First-principles data

* La$_{3}$HgO$_{2}$ (Immm, No. 71): DFT-r2SCAN enthalpy of formation -2.26 eV per atom
* dolomite (CaMg(CO$_{3}$)$_{2}$): DFT-r2SCAN enthalpy of formation -2.33 eV per atom; vs experimental value: formation enthalpy = -2.411 eV/atom (dolomite, 298 K)